First-principles data

AgTlSe2 (R3m, No. 160), (11-20) surface, slab thickness = 8.7 Å by PBEsol+D3(BJ) → CBM depth below vacuum 5.1 eV